Calculated properties

When NaLaBe4N4 [P4/nbm, no. 125] is calculated with r²SCAN, the net magnetic moment is 0.00 μB/atom. When the neutral OV center in 3C-SiC under (+0.8, −1.2, 0)% strain is calculated with ΔSCF r2SCAN with transition dipole from the orbitals, the radiative lifetime is 27.7 ns. When SiC: 4H-SiC with 2 Al and 3 C added, and 2 Si removed, in charge state −1, structure 08fc70 is calculated with r²SCAN, the energy from the start is -8.41 eV. We ran r2SCAN on CdTe grown at 1000 °C with anion share 1, incorporating 50% ZnTe and 10^17.25 lithium atoms per cm³ and found that its log10 of the holes per cm³ is 19.30, its acceptor level is 0.0472 eV, its log10 of the compensating charge per cm³ is 15.61 and its supersaturation is -1.16 eV.